DFT results

At the r2SCAN level, a neutral lanthanum antisite on the platinum site (La_Pt) in hexagonal SrLaPt2P2 [P63/mmc] (48-atom cell) shows an average outward breathing displacement of the defect's nearest neighbours of 0.124 angstrom and a max. displacement of host atoms of 0.387 angstrom.
According to MS1, fluorine replacing oxygen (F_O) (site 1 of 2) in rhombohedral CaZn2TeO6 [R3] (1 in 24) (remark: doubtful: it includes the strain energy of another functional's geometry) has an energy of substitution of -0.31 eV.
At the PBEsol level, the (001) surface of CsTlF2 [C2/m] (10.8 Å film) shows an ionization potential (IP) of 5.52 eV.
At the HISS level, cubic Rb2RuI6(111) [Fm-3m] (19.1 Å film) shows an ionization potential (IP) of 6.32 eV.
According to MACE-MPA-0 (machine-learned potential), tetragonal SrRuGe3(100) [I4mm] (8.9 Å film) has a surface formation energy of 0.81 J m-2.
According to rMS-RPBEl, tetragonal TaV3Pd4 [I4mm] has a mean density of states in a window of roughly ±0.4 eV centred on E_F of 0.882 states/eV per atom.
At the LDA level, rhombohedral InBiTe2(11-20) [R-3m] (6.7 Å film) shows a theoretical band gap E_g of 0.00 eV.
According to PBEsol, Al substituting for Sn in CoPt9Sn2 [P4/mmm] (1 in 4) (remark: not the ground state) has a length of lattice vector a of 3.929 angstrom, a unit-cell edge length c of 11.81 angstrom, a mean dopant-site bond length (CN = 12) of 2.771 angstrom and a ΔV_atom/V_atom of -1.606 %.